Simulation summary

compound	symmetry	system	functional	remark	result
SrBiCoSbO<sub>6</sub>	Pc	-	r2SCAN+U	-	E<sub>form</sub> -1.9 eV/atom
MnPdPt	Pm	(001) surface	r²SCAN	-	γ<sub>surf</sub> 1.8 J/m²
Ba<sub>3</sub>Y<sub>2</sub>Ir<sub>2</sub>O<sub>12</sub>	Pn-3m	-	r²SCAN	-	net magnetisation per magnetic atom with non-collinear spins allowed 0.00 μ_B
Ge<sub>3</sub>Se<sub>4</sub>	P-3	-	r2SCAN+rVV10	-	net magnetization 0.0 Bohr magnetons per atom
Be2AlO2N	R3m	-	r²SCAN	-	E<sub>form</sub> -2.4 eV/atom
MnCo	Pm-3m	-	r²SCAN	-	mass density 8.25 g/cm³; atomization energy per atom 4.10 eV/atom; electronic DOS g(E<sub>F</sub>) 0.742 per eV per atom
HoMn<sub>12</sub>	I-4m2	-	PBEsol+DMFT at 600 K with a fixed double counting, paramagnetic	4f levels left out; 4f moments left out	DMFT spectral gap in the paramagnetic state 0.0 eV; largest single-axis instantaneous local moment from dynamical mean-field theory 3.68 μ_B; largest long-lived local moment along one axis in paramagnetic DMFT 3.51 μ_B
FeMoCl<sub>6</sub>	P-62m	-	r2SCAN+U+rVV10	-	net magnetization 0.0 Bohr magnetons per atom
HoGaBr<sub>6</sub>	C2/c	-	r2SCAN+rVV10	-	mass density 4.16 g/cm³; energy relative to the most stable decomposition products 24 meV atom⁻¹
Ni2Sb2Se5	P21/m	-	r2SCAN+rVV10	-	mass density 6.49 g/cm³; energy relative to the most stable decomposition products 59 meV atom⁻¹; atomization energy per atom 3.49 eV/atom; electronic DOS g(E<sub>F</sub>) 0.39 per eV per atom
Be<sub>3</sub>SiB<sub>2</sub>	P4<sub>2</sub>/nmc	(101)-oriented surface	r²SCAN	-	γ<sub>surf</sub> 1.7 J/m²
Na<sub>2</sub>Bi<sub>3</sub>Sc<sub>2</sub>TiOs<sub>3</sub>O<sub>18</sub>	P3	-	HSE	-	E<sub>form</sub> -1.8 eV/atom